formula  case  theory  remark  result
single Cu adatom on the Ta_0.75Co_0.25 top layer of Ta(110)  -  r²SCAN+rVV10  not checked against measurements; the slab's magnetism may be an artefact; the added element's arrangement is assumed  lowest hopping diffusion barrier 0.572 eV; activation energy for adatom exchange with a surface atom 0.769 eV
an adlayer of atomic W on W(110)  1.14 nm² cell  rev-vdW-DF2  lies above a mixture of thinner and denser layers in rev-vdW-DF2  Φ at 3.5 adsorbates per nm² 4.25 eV; mean Bader charge per adsorbate at 3.5 per nm² -0.09 e; Φ at 5.3 adsorbates per nm² 4.28 eV; mean Bader charge per adsorbate at 5.3 per nm² -0.11 e; Φ at 7.0 adsorbates per nm² 4.62 eV; mean Bader charge per adsorbate at 7.0 per nm² -0.11 e
amorphous In-Ga-Zn oxide (In:Ga:Zn = 2:3:1)  In atom (neighbours O at 2.06, 2.10, 2.20, 2.20, 2.45 and 2.48 Å; nearest metal Ga at 3.01 Å; 5.13 Å from the defect) at an O vacancy (charge +1; the missing O was bonded to 1 In and 2 Ga; nearest metals Ga at 1.8 Å, In at 2.3 Å, Ga at 2.6 Å, Ga at 3.4 Å and Ga at 3.8 Å)  DFT (r2SCAN)  not checked against measurements; a learned potential made the glass; this method's Ga and In couplings were 30 to 70% too small in two measured radicals; the isotropic part lacks core polarization; this form is never the stable one in HSE06  Fermi contact term for ¹¹⁵In 77.4 MHz; smallest-magnitude principal value of the ¹¹⁵In hyperfine tensor 75.2 MHz; principal ¹¹⁵In hyperfine coupling constant of intermediate magnitude 75.6 MHz; ¹¹⁵In HFCC (largest-magnitude principal component) 81.3 MHz
H$_{2}$ adsorption complex on OH-covered amorphous HfO$_{2}$, with 6.7 OH groups/nm²  adsorbed without dissociation, 0.84/nm²  r²SCAN+rVV10  not checked against measurements; one small patch, and a learned potential made the glass  adsorption energy E$_{ads}$ (negative = exothermic) -0.13 eV
gas-phase DEA channel Si(SiH$_{3}$) + e⁻ → Si⁻ + SiH$_{3}$  -  CCSD(T)//ωB97X-D3(BJ)  not checked against measurements  thermodynamic threshold (T = 0 K) 1.07 eV
bare CoSi$_{2}$(111) slab whose topmost trilayer is Si–Co–Si  C atom (bonded to 3 C and N) of intact adsorbed tBuNH2, areal coverage of 0.91 per square nanometer  r²SCAN ΔSCF on r²SCAN+rVV10 geometries  its lab check passed, but had no case like this  E$_{B}$(C 1s) (E$_{F}$ = 0, calibrated to one experimental line) 286.59 eV
Cu(111) (clean surface)  O atom (bonded to Ru, and to 3 Cu of the surface; one of 3 alike) of intact adsorbed RuO4, areal coverage of 1.14 per square nanometer  r²SCAN ΔSCF on r²SCAN+rVV10 geometries  not checked against measurements  O 1s binding energy shift relative to O bonded to Ru in gas-phase RuO$_{4}$ (work function of the adsorbate-free surface added) -4.82 eV; O 1s XPS shift due to initial-state effects, relative to Ru-bound O in RuO$_{4}$ vapor, after adding the work function of the surface without adsorbate -1.68 eV; electronic relaxation part of the work-function-corrected oxygen 1s XPS shift vs. O attached to Ru in RuO$_{4}$ vapour (Φ of the adsorbate-free surface added) -3.14 eV
2H-MoS$_{2}$ (P63/mmc) substitutionally doped with vanadium to 3.7×10²⁰ cm⁻³ (2% of the molybdenum sites)  bulk layered crystal, periodic array of neutral dopants, at the undoped r2SCAN+rVV10 lattice, site symmetry -6m2  r²SCAN+rVV10  not checked against measurements  mean NN distance d$_{NN}$ of V 2.351 Å; displacement of the V atom from its ideal lattice site 0.00 Å; average distance from the original host atom to its nearest neighbors before substitution 2.405 Å